Simulation summary

crystal  space group  method  result
CuBS2  P-4m2  r²SCAN  theoretical density 4.08 g cm⁻³; ΔE vs. competing phases 95 meV per atom; atomization energy per atom 4.35 eV per atom
ScHfCo4  F-43m  r²SCAN  theoretical density 9.36 g cm⁻³; ΔE vs. competing phases 18 meV per atom; atomization energy per atom 5.15 eV per atom; density of states at the Fermi level 0.92 per eV per atom
HfZr2C2  R-3m  r²SCAN  theoretical density 8.29 g cm⁻³; ΔE vs. competing phases 25 meV per atom; atomization energy per atom 7.48 eV per atom; density of states at the Fermi level 0.46 per eV per atom
CaMgSi2As4  I-4  r²SCAN  theoretical density 3.64 g cm⁻³; ΔE vs. competing phases 95 meV per atom; atomization energy per atom 3.58 eV per atom
V3W  R-3m  GGA-PBEsol  theoretical density 10.22 g cm⁻³; ΔE vs. competing phases 10 meV per atom; density of states at the Fermi level 1.41 per eV per atom
Mg2AlSiB4  P-6m2  r²SCAN  theoretical density 2.78 g cm⁻³; ΔE vs. competing phases 97 meV per atom; atomization energy per atom 4.63 eV per atom; density of states at the Fermi level 0.08 per eV per atom
Dy11Mn12C18  I-43m  r²SCAN  theoretical density 8.33 g cm⁻³; ΔE vs. competing phases -23 meV per atom; density of states at the Fermi level 0.21 per eV per atom
La2Cu3Si5  P4mm  GGA-PBEsol  theoretical density 5.99 g cm⁻³; ΔE vs. competing phases 41 meV per atom; density of states at the Fermi level 0.25 per eV per atom